Calculations on K diffusion by exchange with a vacancy in Ni₂Al₃ (P3̄m1) (substitutional on the Al site, paired with an Al vacancy, chemical potentials limited by the elemental phases or spontaneous vacancy formation, competing compounds neglected) with optB86b-vdW on r²SCAN geometries (remark: the same calculation in r2SCAN missed its lab check; an upper bound; diffusion in real samples may be far faster) yield an activation energy for diffusion including vacancy formation in the nickel-rich limit of 1.87 eV and an activation energy for diffusion including vacancy formation in the aluminum-rich limit of 2.90 eV. With HSE06-D3(BJ)//r²SCAN+rVV10 with a ωB97M-V cluster correction, we obtain for the reaction N-Al(NH2)(OiPr)* + NH3 → N-Al(NH2)2* + iPrOH (co-reactant's ligand exchange; following N-H* + AlMe2(OiPr) → N-AlMe(OiPr)* + CH4 and then N-AlMe(OiPr)* + NH3 → N-Al(NH2)(OiPr)* + CH4; the grafted Al is bonded to one N and two NH2 of the surface) on (0001) face of β-Si₃N₄ bearing 6.0 NH₂ and 6.0 NH per 100 Å² (in-plane supercell area of 1.50 nm²) (remark: not checked against measurements; includes a rearrangement of the surface; other bonds change too) an E_ads before reaction (negative = bound) of -0.48 eV. With LDA, we obtain for Er-doped antipolar orthorhombic Pbca HfO₂ with 6.25% Er on the cation sites and 1.56% charge-compensating O vacancies on the O sites (coherent with the (111) plane of the polar phase at -2% biaxial strain, in its own most stable orientation, one SQS supercell (Hf₃₀Er₂O₆₃)) (remark: not checked against measurements) a shortest edge length of the pseudo-cubic unit cell of 4.950 Å, an intermediate pseudocubic lattice constant of 4.988 Å and a max(a_pc, b_pc, c_pc) of 5.138 Å. With RPBE-D3//r²SCAN+rVV10, we obtain for adsorbed CH₃F on a bare monoclinic HfO₂ (1̄11) surface (adsorbed as the whole molecule, 0.76 per square nanometre) (remark: not checked against measurements) an energy of adsorption, negative when adsorption is favorable of -0.51 eV. With HSE06 on r²SCAN geometries, we obtain for Sc on Al's site at the threading mixed (a+c) dislocation in AlN (P63mc) (Burgers vector 1/3⟨11-23⟩, line along [0001], glide plane (1-100), lowest core structure found, one defect per 10.0 Å of line) (remark: not checked against measurements) a most stable charge state at the dislocation core with the Fermi level at mid-gap of 0.00 e, a stable q (bulk site, E_F − E_V = E_g/2) of 0.00 e, a +2/0 charge-state transition energy at the dislocation core, referenced to the bulk valence band edge of 1.51 eV, a 0/-1 charge-state transition energy at the dislocation core, referenced to the bulk valence band edge of 3.81 eV and a -1/-2 charge-state transition energy at the dislocation core, referenced to the bulk valence band edge of 3.85 eV. Calculations on an O atom (bonded to 1 Ga and 2 Zn; 2.67 Å from the defect) at an O vacancy holding two H (charge 0; as two H on metals; the missing O was bonded to 2 In and 1 Ga; nearest metals Ga at 1.8 Å, In at 2.1 Å, In at 2.5 Å, Ga at 3.0 Å and Zn at 3.0 Å) in a-In–Ga–Zn–O with cation ratio In:Ga:Zn = 2:3:1 with r²SCAN (remark: not checked against measurements; a learned potential made the glass; with the core hole its sign may differ) yield an initial-state O 1s core-level shift (CLS) from the mean O binding energy in the defect-free film of -0.18 eV and an initial-state O 1s core-level shift (CLS) from the same atom's binding energy in the pristine structure of -0.12 eV. With ωB97M-V/C-PCM//B3LYP-D4, we obtain for In–N bond cleavage in In(OH)F(H₂O)-NHIn(OH)₂(H₂O) (a cluster model of InN) by OH⁻ in aqueous solution (reactants plus 3 explicit H2O, etchant conc. 1 M, hydrolysis route) (remark: this method missed its lab check; the metal has fewer neighbors than in many solids, so may react far more easily than its film; the metal may hold too few waters; ωB97M-V's barriers on metals are below measured ones; forms with a further bridge, which can be much lower, were left out) a Gibbs free energy barrier at 25 °C (largest rise from the reactants or any preceding minimum) of 66.1 kJ/mol and a decadic logarithm of the Eyring–Polanyi rate per bond in s⁻¹ at 25 °C with etchant at 1 mol dm⁻³ of 1.2. With rev-vdW-DF2, we obtain for the reaction Ni(EtCp)2* + H* → Ni(EtCp)* + EtCpH* on Ni/Si-terminated NiSi(010) (axes b < a < c) (EtCpH: 1-ethylcyclopentadiene) (remark: this method puts whole depositions too far uphill) a Δ_rE for separately adsorbed species of -2.61 eV. With rev-vdW-DF2, we obtain for an ordered monolayer of the phosphonic acid C11H25O4P (R-PO(OH)2 → RPO3H* + ½ H2, R = 11-hydroxyundecyl) on (111) face of bare iridium (grafting density 5.24 molecules/nm², 1 per simulation cell) (remark: this kind of calculation missed its lab check; such tilts were far too large) an inclination of the molecular tails to the surface normal of 28 degrees. Calculations on the gas-phase dissociation TeH(OtBu)⁺ → TeH + OtBu⁺ (rearranged) with ωB97M-V//ωB97X-D3(BJ) (remark: not checked against measurements; the ion is at best metastable) yield a dissociation energy D_0 of -0.12 eV. Calculations on In on Si's site near the interface of amorphous SiO2 on amorphous InGaZnO4 (5.5 Å into the amorphous SiO2 from interface 1, at a site bonded to 4 O, Fermi level at the VBM of amorphous InGaZnO4, against tetragonal In and Si) with HSE06 (remark: one site in one model; a hybrid's energy for a metal is a doubtful reference; not checked against measurements) yield an E_f (q = +1) of 7.48 eV, an E_f (q = 0) of 8.19 eV and an E_f (q = -1) of 9.12 eV. With DD-RSH-CAM, we obtain for Se on O's site in ceria (CeO2) (Fm-3m) a Se–O nearest-neighbour bond length for charge +6 of 1.71 Å, a Se off-site displacement, q = +6 of 2.03 Å, a Se–Ce nearest-neighbour bond length for charge 0 of 2.64 Å and a Se off-site displacement, q = 0 of 0.00 Å. With PBEsol on HSE06 geometries, we obtain for interstitial H (charge +1; 0.9 Å into the amorphous InGa3Zn2O8 from the interface; nearest its centre are H at 0.0 Å, O at 1.0 Å and O at 1.6 Å) in a stack of amorphous InGa₃Zn₂O₈ capped with amorphous HfO₂ (remark: atoms' shifts narrowly missed their lab check; one small model of the interface) an initial-state O 1s XPS shift produced by the defect at a single atomic site 3.3 Å from its center of 0.24 eV, an initial-state Zn 2p XPS shift produced by the defect at a single atomic site 3.4 Å from its center of 0.16 eV, a change in O 1s binding energy on introducing the defect (initial-state model, single atom, lower in value of 2 kinds of site 3.6 Å from the defect centre) of 0.10 eV and an initial-state contribution to the defect-induced O 1s binding-energy shift ΔE_B of an individual atom 3.6 Å from the defect center (algebraically higher of 2 distinct shifts at that distance) of 0.24 eV. Calculations on ferroelectric orthorhombic (Pca2_1) Hf₀.₅Zr₀.₅O₂(001) sandwiched between RuAl(110) electrodes under short-circuit conditions (8 cation monolayers, ordered alloy, CsCl-type RuAl adapted to the film's in-plane lattice, sharp single-domain model, polarization taken relative to cubic fluorite, top interface with 1/2 additional F per outermost cation, polarization pointing from the top interface toward the bottom) with PBEsol on r²SCAN+rVV10 geometries (remark: not checked against measurements) yield an out-of-plane electric field E_film (negative if opposed to the polarization P) of 0.9 MV/cm. With RPBE on r²SCAN geometries, we obtain for Hf diffusion by exchange with a vacancy in pentatitanium trisilicide (Ti₅Si₃) (P6₃/mcm) (substitutional on the Ti site, paired with V_Ti) (remark: the same calculation in r2SCAN missed its lab check; a structure wasn't relaxed in its final electronic state) an activation energy for diffusion with a frozen-in vacancy concentration of 2.71 eV. Calculations on the reaction In(acnac)2* + F* + Hacnac(g) → In(acnac)3* + HF(g) (acnac = 4-iminopent-2-en-2-olate) at a top In atom (originally bonded to 6 F) on InF₃(011̄2) (surface area of 1.17 nm² per cell) with RPBE//r²SCAN+rVV10 (remark: not checked against measurements; a state may be metastable; crowded by its periodic images) yield a ΔE_uptake of the ligand of 2.22 eV.